{"formula": "monoclinic NiCu4", "sg": "C2/m", "case": "(001) surface plane, 5.4 Å film", "xc": "PBE", "E_vac − EF [eV]": 4.45}
{"formula": "monoclinic In2GaAlSb4", "sg": "Cm", "xc": "PBE", "atomic volume [A^3/atom]": 33.1}
{"formula": "orthorhombic MgCdHgTe3", "sg": "C222", "xc": "PET-MAD-S 1.6+D3(BJ) (machine-learned potential)", "formation energy [eV atom⁻¹]": -0.60}
{"formula": "MgSi", "sg": "P-1", "case": "(010) surface, 5.8 Å film", "xc": "RPBE", "E_vac − EF [eV]": 3.16}
{"formula": "hexagonal Al3B3N3SbP2", "sg": "P-62m", "xc": "r2SCAN", "remark": "doubtful: it includes the strain energy of another functional's geometry", "formation energy [eV atom⁻¹]": -0.36}
{"formula": "monoclinic Be3ZnSTeSe2", "sg": "Cm", "case": "(010) surface plane, 15.2 Å film", "xc": "PBEsol", "IP [eV]": 5.75}
{"formula": "monoclinic NbVO5", "sg": "Cm", "case": "(010) surface plane, 9.2 Å film", "xc": "PBE0+D3(BJ)-ATM", "computed smallest valence-to-conduction band gap at the same k-point [eV]": 4.136}
{"formula": "cubic barium zirconium oxide", "case": "iron incorporated on the zirconium sublattice, 1 in 8", "xc": "PBEsol", "total spin moment ms of the cell [μ_B]": 4, "largest atomic spin magnetic moment [μ_B]": 3.132}
{"formula": "MgAl2O4", "sg": "Imma", "case": "Si substituting for Al (6-fold site), 1 in 8", "xc": "MACE-MPA-0 (machine-learned potential)", "ΔE_sub [eV]": 2.91}
{"formula": "orthorhombic InGaAsP", "sg": "Pmc2_1", "xc": "PBE", "atomic volume [A^3/atom]": 25.0}
{"formula": "monoclinic Ga5N2Sb2As", "sg": "C2", "xc": "MS2", "remark": "doubtful", "electronic DOS in a window of about ±0.4 eV centered on the Fermi energy [states/eV per atom]": 0.015}
{"formula": "monoclinic Ir2PtNiSi4", "sg": "Pm", "case": "gallium incorporated on the silicon sublattice (site 4 of 4), 6.25% Ga", "xc": "LDA", "electronic DOS in a window of about ±0.4 eV centered on the Fermi energy [states/eV per atom]": 0.263}